First-principles data

## YTiSi2O7 (space group C2), neutral Ti interstitial, 33-atom cell
HSE06 results
calculated widest DOS gap near the Fermi level E_F: 3.569 eV
calculated HOMO-LUMO gap: 0.132 eV
cell spin magnetic moment: 5 μB
maximum atom-resolved spin moment: 1.166 μB

## ordered Cd0.625Hg0.375Te (space group P-4), S-on-Te substitution (next to 2 Cd and 2 Hg), x_S = 6.25%
PBEsol results
calculated HOMO-LUMO gap: 0.053 eV